DFT results

r²SCAN+U+rVV10 predicts that AgFe(SeO3)2 [R-3] has a density of 5.38 g/cm³. r²SCAN+rVV10 predicts that triclinic IrTeF$_7$ [P1, No. 1] has a density of 5.75 g/cm³, a decomposition energy (negative if stable) of 34 meV atom⁻¹ and an atomization energy per atom of 3.74 eV per atom.